{"formula": "In4Ga2N3As3", "sg": "P3m1", "case": "Mg substituting for In (site 4 of 4), 1 in 16", "xc": "HSE06", "remark": "doubtful: it includes the strain energy of another functional's geometry", "substitution energy [eV]": -1.2}
{"formula": "CaPd₄Ga₂Al", "sg": "R3̄m, rhombohedral", "case": "(101̄0) surface plane, 6.2 Å film", "xc": "r²SCAN", "electron work function [eV]": 3.9}
{"formula": "PbSe", "sg": "C2/m, monoclinic", "xc": "rVV10", "GH [GPa]": 13.31, "polycrystalline Young's modulus (Hill) [GPa]": 34.15, "Voigt-Reuss-Hill Poisson ratio ν_VRH": 0.283, "measured": "PbSe (Fm-3m): Poisson's ratio 0.29 (300 K, from measured sound speeds, ultrasonic pulse-echo); PbSe (rock salt, Fm-3m): shear modulus 25.3 GPa (ultrasonic sound velocity), Young's modulus 65.2 GPa (ultrasonic sound velocity)"}
{"formula": "Nb₄IrPd₃Si₄", "sg": "Pm, monoclinic", "case": "neutral antisite Pd on the Nb sublattice (site 2 of 4), 24-atom cell", "xc": "HSE12s", "N(E) within ~0.4 eV of EF [states/eV per atom]": 0.391}
{"formula": "HfTaSn₂S₈", "sg": "C2/m, monoclinic", "case": "Al-for-Sn substitution, 1 in 4", "xc": "OFR2", "N(E) within ~0.4 eV of EF [states/eV per atom]": 0.355}
{"formula": "V₄NiPd₂", "sg": "Cmmm, orthorhombic", "xc": "HSE06", "formation energy from the elements [eV atom⁻¹]": -0.1}
{"formula": "Mg₃Pd₂Ag₃", "sg": "P6̄2m, hexagonal", "case": "neutral vacant Ag site, 24-atom cell", "xc": "PBEsol", "N(E) within ~0.4 eV of EF [states/eV per atom]": 0.319}
{"formula": "YIrSi", "sg": "Pnma", "case": "Hf substituting for Y, 25% Hf", "xc": "PBEsol", "N(E) within ~0.4 eV of EF [states/eV per atom]": 0.433}
{"formula": "Rb₂LiCrBr₆", "sg": "P3̄m1, trigonal", "case": "(101̄0) surface plane, 18.9 Å film", "xc": "HSE06", "mean nearest-neighbour distance [angstrom]": 2.744, "vertical distance between the film's topmost and bottommost nuclei [angstrom]": 17.04, "shortest interatomic distance [angstrom]": 2.511}
{"formula": "CuCNS", "sg": "P6₃mc, hexagonal", "case": "Zr-for-Cu substitution, 1 in 8", "xc": "r²SCAN", "remark": "doubtful", "largest atomic spin magnetic moment [μ_B]": 0.816}
{"formula": "Ru₅Pt₄", "sg": "I4/mmm, tetragonal", "case": "Au-for-Pt substitution, 1 in 12", "xc": "MACE-MPA-0 (machine-learned potential)", "substitution energy [eV]": 1.0}
{"formula": "Sc₈C₃O", "sg": "R3̄m, rhombohedral", "case": "neutral vacant O site, 48-atom cell", "xc": "HSE06", "N(E) within ~0.4 eV of EF [states/eV per atom]": 0.467}
{"formula": "SrH₂PbO₂Br₂", "sg": "Cm, monoclinic", "case": "(0 1 0) surface plane, 6.0 Å film", "xc": "PBEsol", "valence band maximum below the vacuum level [eV]": 5.4}
{"formula": "Sr2CeO4", "sg": "Pbam", "case": "(100) surface, 15.2 Å film", "xc": "r²SCAN+D3(BJ)", "theoretical energy gap [eV]": 2.4}
{"formula": "Fe₂Si₃", "sg": "P3̄m1, trigonal", "xc": "r²SCAN", "N(E) within ~0.4 eV of EF [states/eV per atom]": 0.595}
{"formula": "Au₃In₂Bi₂", "sg": "C2/m, monoclinic", "case": "(0 0 1) surface plane, 5.7 Å film", "xc": "r²SCAN", "theoretical energy gap [eV]": 0.0}